DFT results

As measured, Ga0.75Al0.25As (alloy, F-43m) has a band gap of 1.81 eV (film, 300 K, direct, reflectivity). When Al1 As4 Ga3 (space group Amm2) is calculated with revPBE+D3(BJ), the calculated direct gap Eg,dir is 0.833 eV. Experiment gives SrS (Fm-3m) a band gap of 4.1 eV (298 K). When rock-salt strontium sulfide is calculated with HSE06@PBE, the calculated band gap is 3.5 eV.